{"formula": "Ti₅VPb₂O", "sg": "Cm, No. 8", "xc": "r²SCAN", "mean shortest distance from Ti to any other atom [Å]": 2.104, "mean shortest distance from V to any other atom [Å]": 2.034}